According to MACE-MPA-0 (machine-learned potential), TaSi<sub>2</sub>C<sub>3</sub> [P6<sub>3</sub>mc] has a Voigt–Reuss–Hill shear modulus of 90.38 GPa, a modulus of elasticity (Hill average) of 233.9 GPa, an elastic stiffness c11 of 330.4 GPa, an elastic stiffness c12 of 118.8 GPa, an elastic stiffness c13 of 108.8 GPa and an elastic stiffness c33 of 373.8 GPa.
At the hybrid DFT (HSE06) level, LiHfPdAl [F-43m] shows a calculated band-gap energy of 1.1 eV.
According to MACE-MPA-0 (machine-learned potential), TiVMoPt [F-43m] (remark: without LO-TO splitting) has a highest phonon wavenumber at q = 0 (without LO–TO splitting) of 237 cm^-1.
According to r2SCAN+D3(BJ), Zr<sub>2</sub>SnS<sub>5</sub>Se [P3m1] (at p = 1 GPa) has a cell volume per atom of 23 Å³ per atom.
According to MACE-MPA-0 (machine-learned potential), Hf<sub>2</sub>TaN [Cmmm] (remark: without LO-TO splitting) has a highest phonon wavenumber at q = 0 (without LO–TO splitting) of 448 cm^-1.
At the DFT (LDA) level, RbMgSb [P4/nmm] shows a Θ<sub>D</sub> (elastic) of 199.5 K.
According to hybrid DFT (HSE06), TiPd<sub>2</sub> [I4/mmm] (uniaxial [100] strain of +2%) has a lowest optical phonon frequency at Γ (imaginary shown as negative) of 135.7 cm^-1.
At the DFT (r2SCAN) level, MgAgVO4 [I-4] shows a hole effective mass (harmonic mean over directions) of 2.144 m0.